We ran DFT-r2SCAN on LaPtZn4 (space group Pmma) and found that its dNN(Pt–Zn) is 2.43 Å, its closest Zn–Zn contact distance is 2.79 Å and its dNN(La–Pt) is 2.89 Å. When LaMgAuIn (space group F-43m) is calculated with DFT-r2SCAN, the average volume per atom is 25 Å3/atom.